First-principles data

Formula	Space group	Case	Method	Remark	Result
Fe3NiS4	-	2D sheet	LDA	doubtful	DOS near EF (about ±0.4 eV) 0.628 states/eV per atom
hexagonal FeTe	P63/mmc	(11-20) surface, 6.0 Å film	r²SCAN	-	DOS near EF (about ±0.4 eV) 0.808 states/eV per atom; spin polarisation near the Fermi level -39.58 %; maximum local spin moment 2.605 Bohr magnetons
NbW3S8	Pmm2	-	GFN1-xTB (tight binding)	-	DOS near EF (about ±0.4 eV) 0.307 states/eV per atom
HfZr4C2N3	Cm	neutral Zr vacancy (site 1 of 4), 30-atom host supercell	r²SCAN	-	DOS near EF (about ±0.4 eV) 0.206 states/eV per atom
ZrCuSi2	P4/nmm	Ta atom occupying a Zr lattice site, 12.5% Ta substitution	PBEsol	-	DOS near EF (about ±0.4 eV) 0.307 states/eV per atom
Ca2Cu6P5	Fmmm	Hf atom occupying a Ca lattice site, substituted fraction x = 1/4	r²SCAN	-	DOS near EF (about ±0.4 eV) 0.177 states/eV per atom
RuIrCo3	Cm	Cu substituting for Ru, 25% Cu	LDA	-	DOS near EF (about ±0.4 eV) 1.530 states/eV per atom; spin polarisation near the Fermi level -5.45 %; total spin magnetic moment of the cell 7.882 Bohr magnetons; maximum local spin moment 1.085 Bohr magnetons
SnGe	Imm2	In substituting for Sn (site 1 of 5), 10% In	PBE	doubtful	DOS near EF (about ±0.4 eV) 0.184 states/eV per atom
NbSiC2	R3m	Al atom occupying a Si lattice site, substituted fraction x = 1/7	PBE	-	DOS near EF (about ±0.4 eV) 0.375 states/eV per atom
CuPt-ordered GaAs0.5Sb0.5	R3m	Si atom occupying a Ga lattice site (next to 1 As and 3 Sb), substituted fraction x = 1/14	LDA	doubtful	DOS near EF (about ±0.4 eV) 0.119 states/eV per atom
WMoN2	Pmm2	-	TPSS	-	DOS near EF (about ±0.4 eV) 0.539 states/eV per atom
orthorhombic platinum silicide	Pnma	(010)-oriented surface, 9.0 Å slab	optB88-vdW	-	DOS near EF (about ±0.4 eV) 0.364 states/eV per atom
NbMo2S6	Cm	-	optB86b-vdW	doubtful	DOS near EF (about ±0.4 eV) 0.329 states/eV per atom
CoNi3Si4	Pm	-	r²SCAN	-	DOS near EF (about ±0.4 eV) 0.275 states/eV per atom
Co2NiSi6	P-3m1	In atom occupying a Si lattice site (next to 1 Co and 3 Ni), 16.7% In substitution	PBE+SOC	-	DOS near EF (about ±0.4 eV) 0.346 states/eV per atom
GeSi2C2Sn	P3m1	neutral Sn vacancy, 24-atom cell	r²SCAN	-	DOS near EF (about ±0.4 eV) 0.223 states/eV per atom